formula & space group & functional & remark & result \\
\hline
Ga2Ag2S3Te & #5 & DFT (PBEsol) & - & ΔHf -0.43 eV/atom \\
CaGeF6 & #225 & DFT (LDA) & doubtful & harmonic average of the effective mass of holes over crystal directions 4.421 m0 \\
Al2NbCu & #123 & DFT (PBEsol) & - & ΔHf -0.36 eV/atom \\
SnLi2GeSeS3 & #8 & DFT (r2SCAN) & doubtful: the cell and its end members may not have kept one structure & excess enthalpy over a mechanical mixture of Cm Li2SnGeS4 and Cm Li2SnGeSe4 5.346 meV atom⁻¹ \\